{"compound": "tetragonal (P42/nmc) ZrO2 with Mg on 6.25% of the cation sites and Ta on 12.5% of the cation sites", "system": "stress-free, one quasi-random Zr26Ta4Mg2O64 cell", "method": "r2SCAN+rVV10", "remark": "not checked against measurements", "average high-frequency dielectric constant ε_∞": 5.06}
{"compound": "tetragonal P42/nmc HfO2 co-doped with Y on 3.12% of cation sites and H on 1.56% of anion sites", "system": "zero pressure, one Hf31YO63H SQS", "method": "r2SCAN+rVV10", "remark": "not checked against measurements", "average high-frequency dielectric constant ε_∞": 4.75}
{"compound": "tetragonal (P42/nmc) HfO2 co-doped with 3.12 at.% La and 3.12 at.% P (cation basis)", "system": "zero pressure, one Hf30LaPO64 SQS", "method": "r2SCAN+rVV10", "remark": "not checked against measurements; the tetragonal cell is distorted, and is tetragonal only on average", "average high-frequency dielectric constant ε_∞": 4.67}
{"compound": "La/V co-substituted Pca2₁ ZrO2 (La on 9.38% of cation sites, V on 9.38% of cation sites)", "system": "zero pressure, one Zr26La3V3O64 SQS", "method": "DFT (r2SCAN)", "remark": "not checked against measurements; the polar phase is strongly distorted", "average high-frequency dielectric constant ε_∞": 5.12}
{"compound": "Ba-W co-doped m-HfO2 (P21/c), 6.25 cat% Ba and 6.25 cat% W", "system": "zero pressure, one Hf28Ba2W2O64 SQS", "method": "r2SCAN+rVV10", "remark": "not checked against measurements", "average high-frequency dielectric constant ε_∞": 4.64}
{"compound": "tetragonal (P42/nmc) HfO2 co-doped with 6.25 at.% Al and 3.12 at.% Mo (cation basis)", "system": "zero pressure, one Hf29Al2MoO64 SQS", "method": "DFT (LDA)", "remark": "not checked against measurements; the tetragonal cell is distorted, and is tetragonal only on average; the atoms moved further after the cell was relaxed, which leaves some stress", "average high-frequency dielectric constant ε_∞": 5.18}
{"compound": "silicon-doped tetragonal-phase Hf0.75Zr0.25O2 (P42/nmc), doping level 6.25% of cation sites", "system": "zero pressure, one Hf23Zr7Si2O64 SQS", "method": "r2SCAN+rVV10", "remark": "not checked against measurements; the tetragonal cell is distorted, and is tetragonal only on average; the cell is held, and may deform if free", "average high-frequency dielectric constant ε_∞": 4.72}
{"compound": "tetragonal (P42/nmc) HfO2 with Sc on 12.5% of the cation sites and W on 6.25% of the cation sites", "system": "stress-free, one quasi-random Hf26Sc4W2O64 cell", "method": "DFT-PBEsol", "remark": "not checked against measurements; the tetragonal cell is distorted, and is tetragonal only on average", "average high-frequency dielectric constant ε_∞": 5.26}
{"compound": "monoclinic Hf0.75Zr0.25O2 (P21/c) alloyed with Ti at 3.12% of the metal sites", "system": "zero pressure, one Hf23Zr8TiO64 SQS", "method": "hybrid DFT (HSE06)", "remark": "not checked against measurements", "average high-frequency dielectric constant ε_∞": 4.38}
{"compound": "Tb-doped polar orthorhombic Hf0.5Zr0.5O2 (Pca2₁) with Tb on 18.8% of cation sites and charge-compensating vacancies on 4.69% of O sites", "system": "zero pressure, one Hf13Zr13Tb6O61 SQS", "method": "hybrid DFT (HSE06)", "remark": "not checked against measurements; the polar phase is strongly distorted; a more distorted form of the stress-free polar phase is lower", "average high-frequency dielectric constant ε_∞": 4.37}
{"compound": "Ca/Nb co-substituted Pca2₁ HfO2 (Ca on 6.25% of cation sites, Nb on 12.5% of cation sites)", "system": "zero pressure, one Hf26Nb4Ca2O64 SQS", "method": "DFT (LDA)", "remark": "not checked against measurements", "average high-frequency dielectric constant ε_∞": 5.35}
{"compound": "tetragonal P42/nmc Hf0.5Zr0.5O2 with N occupying 3.12% of anion sites and compensating V_O on 1.56% of O sites", "system": "coherent with the (111) plane of the polar phase at 0% biaxial strain, in its own most stable orientation, one SQS supercell (Hf16Zr16O61N2)", "method": "DFT-PBEsol", "remark": "not checked against measurements", "average high-frequency dielectric constant ε_∞": 5.48}
{"compound": "P21/c ZrO2 with 18.8% of the cations replaced by Tb, charge-balanced by O vacancies at 4.69% site concentration", "system": "zero pressure, one Zr26Tb6O61 SQS", "method": "r2SCAN+rVV10", "remark": "not checked against measurements", "average high-frequency dielectric constant ε_∞": 4.66}
{"compound": "P21/c Hf0.75Zr0.25O2 with 12.5% of the cations replaced by Sc, charge-balanced by O vacancies at 3.12% site concentration", "system": "zero pressure, one Hf21Zr7Sc4O62 SQS", "method": "hybrid DFT (HSE06)", "remark": "not checked against measurements", "average high-frequency dielectric constant ε_∞": 4.24}
{"compound": "Y-V co-doped m-HfO2 (P21/c), 6.25 cat% Y and 6.25 cat% V", "system": "zero pressure, one Hf28Y2V2O64 SQS", "method": "r2SCAN+rVV10", "remark": "not checked against measurements", "average high-frequency dielectric constant ε_∞": 4.79}
{"compound": "monoclinic (P21/c) ZrO2 with Ce on 12.5% of the cation sites, with the dopants filling adjacent cation planes in turn, normal to the polar phase's a axis", "system": "stress-free, Zr28Ce4O64 cell", "method": "DFT-PBEsol", "remark": "not checked against measurements", "average high-frequency dielectric constant ε_∞": 5.58}
{"compound": "monoclinic ZrO2 (P21/c) in which aluminum takes 12.5% of the metal sites by successively filling neighboring metal planes normal to the polar phase's c axis and is compensated by vacancies at 3.12% of the oxygen positions", "system": "supercell of Zr28Al4O62, σ_ij = 0 for all components", "method": "DFT (r2SCAN)", "remark": "not checked against measurements; the monoclinic phase is strongly distorted", "average high-frequency dielectric constant ε_∞": 4.58}
{"compound": "La/V co-substituted Pca2₁ HfO2 (La on 9.38% of cation sites, V on 9.38% of cation sites)", "system": "zero pressure, one Hf26La3V3O64 SQS", "method": "DFT (LDA)", "remark": "not checked against measurements", "average high-frequency dielectric constant ε_∞": 5.53}
{"compound": "tetragonal (P42/nmc) phase of Hf0.5Zr0.5O2 doped with Pr on 18.8% of cation sites, with 4.69% of the O sites vacant for charge compensation", "system": "zero pressure, one Hf13Zr13Pr6O61 SQS", "method": "DFT-PBEsol", "remark": "not checked against measurements; the tetragonal cell is distorted, and is tetragonal only on average; the cell is held, and may deform if free; the atoms moved further after the cell was relaxed, which leaves some stress; nearer to cubic than to tetragonal", "average high-frequency dielectric constant ε_∞": 5.20}
{"compound": "m-Hf0.5Zr0.5O2 (P21/c) with 6.25% Se on the anion sublattice", "system": "zero pressure, one Hf16Zr16O60Se4 SQS", "method": "hybrid DFT (HSE06)", "remark": "not checked against measurements", "average high-frequency dielectric constant ε_∞": 5.00}
{"compound": "Zn/W co-substituted Pca2₁ Hf0.5Zr0.5O2 (Zn on 6.25% of cation sites, W on 6.25% of cation sites)", "system": "zero pressure, one Hf14Zr14Zn2W2O64 SQS", "method": "DFT-PBEsol", "remark": "not checked against measurements", "average high-frequency dielectric constant ε_∞": 5.49}
{"compound": "Sr-Nb co-doped m-ZrO2 (P21/c), 6.25 cat% Sr and 12.5 cat% Nb", "system": "zero pressure, one Zr26Nb4Sr2O64 SQS", "method": "DFT (LDA)", "remark": "not checked against measurements", "average high-frequency dielectric constant ε_∞": 5.44}
{"compound": "Ga-P co-doped m-Hf0.5Zr0.5O2 (P21/c), 6.25 cat% Ga and 6.25 cat% P", "system": "zero pressure, one Hf14Zr14Ga2P2O64 SQS", "method": "r2SCAN+rVV10", "remark": "not checked against measurements", "average high-frequency dielectric constant ε_∞": 4.54}
{"compound": "tetragonal P42/nmc Hf0.5Zr0.5O2 co-doped with Ta on 12.5% of cation sites and N on 6.25% of anion sites", "system": "zero pressure, one Hf14Zr14Ta4O60N4 SQS", "method": "DFT-PBEsol", "remark": "not checked against measurements; the tetragonal cell is distorted, and is tetragonal only on average", "average high-frequency dielectric constant ε_∞": 5.69}
{"compound": "tetragonal (P42/nmc) ZrO2 co-doped with 6.25 at.% Ca and 12.5 at.% Ta (cation basis)", "system": "zero pressure, one Zr26Ta4Ca2O64 SQS", "method": "DFT (LDA)", "remark": "not checked against measurements; the cell is held, and may deform if free", "average high-frequency dielectric constant ε_∞": 5.59}
{"compound": "polar orthorhombic (Pca21) Hf0.5Zr0.5O2 with Tb on 6.25% of the cation sites and compensating vacancies on 1.56% of the O sites", "system": "stress-free, one quasi-random Hf15Zr15Tb2O63 cell", "method": "hybrid DFT (HSE06)", "remark": "not checked against measurements", "average high-frequency dielectric constant ε_∞": 4.49}
{"compound": "Ho-doped polar orthorhombic HfO2 (Pca2₁) with Ho on 6.25% of cation sites and charge-compensating vacancies on 1.56% of O sites", "system": "zero pressure, one Hf30Ho2O63 SQS", "method": "DFT-PBEsol", "remark": "not checked against measurements", "average high-frequency dielectric constant ε_∞": 5.07}
{"compound": "Eu-doped polar orthorhombic ZrO2 (Pca2₁) with Eu on 12.5% of cation sites and charge-compensating vacancies on 3.12% of O sites", "system": "zero pressure, one Zr28Eu4O62 SQS", "method": "hybrid DFT (HSE06)", "remark": "not checked against measurements; a more distorted form of the stress-free polar phase is lower", "average high-frequency dielectric constant ε_∞": 4.53}
{"compound": "tetragonal (P42/nmc) ZrO2 co-doped with 3.12 at.% Ga and 3.12 at.% V (cation basis)", "system": "zero pressure, one Zr30GaVO64 SQS", "method": "r2SCAN+rVV10", "remark": "not checked against measurements", "average high-frequency dielectric constant ε_∞": 5.13}
{"compound": "Al-P co-doped m-Hf0.5Zr0.5O2 (P21/c), 3.12 cat% Al and 3.12 cat% P", "system": "zero pressure, one Hf15Zr15AlPO64 SQS", "method": "DFT (LDA)", "remark": "not checked against measurements", "average high-frequency dielectric constant ε_∞": 5.01}
{"compound": "Ga-doped polar orthorhombic Hf0.25Zr0.75O2 (Pca2₁) with Ga on 6.25% of cation sites and charge-compensating vacancies on 1.56% of O sites", "system": "zero pressure, one Zr23Hf7Ga2O63 SQS", "method": "DFT (LDA)", "remark": "not checked against measurements", "average high-frequency dielectric constant ε_∞": 5.35}
{"compound": "tetragonal P42/nmc HfO2 co-doped with Al on 6.25% of cation sites and H on 3.12% of anion sites", "system": "zero pressure, one Hf30Al2O62H2 SQS", "method": "DFT (LDA)", "remark": "not checked against measurements; the tetragonal cell is distorted, and is tetragonal only on average; the cell is held, and may deform if free", "average high-frequency dielectric constant ε_∞": 5.12}